First-principles data

compound & symmetry & method & calculated direct gap E$_{g}$,dir with spin-orbit coupling included [eV] \\
\hline
C$_{17}$H$_{17}$ClIN$_{3}$O & Cc & r²SCAN+rVV10 & 2.55 \\